Calculated properties

DFT-r2SCAN gives Ta$_2$WSiC$_4$ (#156) (under biaxial strain of -0.8% in the (0001) plane) (remark: without LO-TO splitting) a highest phonon wavenumber at q = 0 (without LO–TO splitting) of 743 cm⁻¹.
DFT-PBEsol gives SrPt$_3$P (#107) (remark: without LO-TO splitting) a highest phonon wavenumber at q = 0 (without LO–TO splitting) of 407 cm⁻¹.
DFT-PBEsol predicts that Ba$_2$NiHg (#160) (remark: without LO-TO splitting) has a highest phonon wavenumber at q = 0 (without LO–TO splitting) of 145 cm⁻¹.
DFT-r2SCAN predicts that YAuO2 (P63/mmc) (remark: without LO-TO splitting) has a highest phonon wavenumber at q = 0 (without LO–TO splitting) of 682 cm⁻¹.
DFT-HSE06 predicts that SrHgSn (P63mc) (-2% uniaxial strain along [0001]) (remark: without LO-TO splitting) has a highest phonon wavenumber at q = 0 (without LO–TO splitting) of 143 cm⁻¹.
DFT-PBEsol gives KHg$_2$AlS$_4$ (#23) (remark: without LO-TO splitting) a highest phonon wavenumber at q = 0 (without LO–TO splitting) of 429 cm⁻¹.
PET-OMat-S (machine-learned potential) gives MgTiCuZn (F-43m) (at 15 GPa) (remark: without LO-TO splitting) a highest phonon wavenumber at q = 0 (without LO–TO splitting) of 338 cm⁻¹.
DFT-r2SCAN gives AlB$_5$P$_5$As (#6) (-1% uniaxial deformation along [010]) (remark: without LO-TO splitting) a highest phonon wavenumber at q = 0 (without LO–TO splitting) of 765 cm⁻¹.
DFT-r2SCAN gives Hf$_2$TiGeO$_8$ (#21) (in the Hf$_2$SnGeO$_8$ lattice) (remark: without LO-TO splitting) a highest phonon wavenumber at q = 0 (without LO–TO splitting) of 810 cm⁻¹.
DFT-r2SCAN gives BaCu$_3$O$_4$ (#65) (under biaxial strain of +1% in the (010) plane) (remark: without LO-TO splitting) a highest phonon wavenumber at q = 0 (without LO–TO splitting) of 585 cm⁻¹.
DFT (LDA) predicts that CrB-type YSi (-4.5% uniaxial deformation along [010]) (remark: without LO-TO splitting) has a highest phonon wavenumber at q = 0 (without LO–TO splitting) of 382 cm⁻¹.
DFT-r2SCAN predicts that LaCoSi (#129) (in the YCoSi lattice) (remark: without LO-TO splitting) has a highest phonon wavenumber at q = 0 (without LO–TO splitting) of 398 cm⁻¹.